Zr2Ti4CrN7 (I4/mmm) by optB88-vdW (remark: not the ground state) => density of states N(E) averaged over approximately E_F ± 0.4 eV 0.433 states/eV per atom, spin polarization near E_F -2.28 %, largest on-site spin moment 2.308 μ_B
delta-Al3Ni2 (P-3m1), Pb substituting for Al (11-fold site), 1 in 18 by HISS => density of states N(E) averaged over approximately E_F ± 0.4 eV 0.199 states/eV per atom
BaMg2AgGa (I4mm), neutral Ga antisite on the Ag site (GaAg), 25-site supercell by HSEsol => density of states N(E) averaged over approximately E_F ± 0.4 eV 0.520 states/eV per atom
Fe13Ge3 (Pm-3m) by LDA => density of states N(E) averaged over approximately E_F ± 0.4 eV 1.015 states/eV per atom, spin polarization near E_F -11.77 %, largest on-site spin moment 2.412 μ_B
PtNi3Cu2Al4 (P3m1), Cd replacing Al (CdAl) (next to 3 Al, 2 Ni and 3 Pt), substitution level 1/16 by r2SCAN+SOC => density of states N(E) averaged over approximately E_F ± 0.4 eV 0.473 states/eV per atom
VSiTe (P4/nmm) by r2SCAN+D3(BJ) => density of states N(E) averaged over approximately E_F ± 0.4 eV 0.554 states/eV per atom
Cu3AsS4 (Pmn21), Fe replacing As (FeAs), substitution level 1/4 by r²SCAN => density of states N(E) averaged over approximately E_F ± 0.4 eV 0.346 states/eV per atom, spin polarization near E_F 26.54 %, total spin magnetic moment of the cell 3.125 μ_B, largest on-site spin moment 3.352 μ_B
BaLa8Ir4 (P-1), neutral interstitial N (N_i), 26-site supercell by PBEsol => density of states N(E) averaged over approximately E_F ± 0.4 eV 0.818 states/eV per atom
Pt2NiCu2Al7 (Cm) by optPBE-vdW => density of states N(E) averaged over approximately E_F ± 0.4 eV 0.434 states/eV per atom
SrCuCrAs2 (I-4m2), Ba replacing Sr (BaSr), substitution level 1/5 by r²SCAN => density of states N(E) averaged over approximately E_F ± 0.4 eV 0.376 states/eV per atom, spin polarization near E_F 92.46 %, total spin magnetic moment of the cell 15 μ_B, largest on-site spin moment 3.206 μ_B
Sc6IrAg5 (Immm), neutral Ag vacancy (VAg) (site 2 of 3), 24-site supercell by r²SCAN => density of states N(E) averaged over approximately E_F ± 0.4 eV 0.770 states/eV per atom
Ba3In3Ga2 (P63/mmc), neutral In vacancy (VIn), 32-site supercell by r²SCAN => density of states N(E) averaged over approximately E_F ± 0.4 eV 0.504 states/eV per atom
LaPd2Al3 (P6/mmm) by rSCAN => density of states N(E) averaged over approximately E_F ± 0.4 eV 0.457 states/eV per atom
Sn2Si4C3Ge3 (Pm), neutral Si antisite on the Sn site (SiSn) (next to 1 C), 24-site supercell by LDA => density of states N(E) averaged over approximately E_F ± 0.4 eV 0.224 states/eV per atom
ZrVRh6 (P4/mmm), neutral Rh antisite on the vanadium site (Rh_V), 32-site supercell by r²SCAN => density of states N(E) averaged over approximately E_F ± 0.4 eV 0.835 states/eV per atom
Fe2PtAl3 (P4/mmm), neutral Al vacancy (VAl) (14-fold site), 24-site supercell by MN15-L => density of states N(E) averaged over approximately E_F ± 0.4 eV 0.601 states/eV per atom, spin polarization near E_F -48.25 %, largest on-site spin moment 2.676 μ_B
HfTa5C6 (C2/m), neutral C vacancy (VC) (site 1 of 2), 36-site supercell by r2SCAN+SOC => density of states N(E) averaged over approximately E_F ± 0.4 eV 0.289 states/eV per atom
Zr3TiN4 (I4/mmm), P substituting for N (next to 1 Ti and 5 Zr), 1 in 16 by PBEsol => density of states N(E) averaged over approximately E_F ± 0.4 eV 0.401 states/eV per atom
ZrFe3B2 (P6/mmm), Cr substituting for Fe, 1 in 18 by r²SCAN => density of states N(E) averaged over approximately E_F ± 0.4 eV 0.540 states/eV per atom, spin polarization near E_F -32.62 %, total spin magnetic moment of the cell 26.49 μ_B, largest on-site spin moment 1.889 μ_B
Ca2TaPt3Ge4 (C222), Al replacing Ge (AlGe) (site 3 of 3), substitution level 1/12 by HSE06 => density of states N(E) averaged over approximately E_F ± 0.4 eV 0.340 states/eV per atom
Mg7TiH16 (Fm-3m), neutral Mg vacancy (VMg) (site 1 of 2), 24-site supercell by LAK => density of states N(E) averaged over approximately E_F ± 0.4 eV 0.163 states/eV per atom, total spin magnetic moment of the cell 0.578 μ_B, largest on-site spin moment 0.382 μ_B
HfNbRh6 (P4/mmm), neutral Hf vacancy (VHf), 32-site supercell by r2SCAN+SOC => density of states N(E) averaged over approximately E_F ± 0.4 eV 0.838 states/eV per atom
SnGe3 (P-1), In replacing Sn (InSn) (next to 2 Ge and 2 Sn), substitution level 1/8 by r²SCAN => density of states N(E) averaged over approximately E_F ± 0.4 eV 0.102 states/eV per atom
Sc4Os7Ge6 (Im-3m), Ti substituting for Sc, 1 in 8 by SOGGA => density of states N(E) averaged over approximately E_F ± 0.4 eV 0.664 states/eV per atom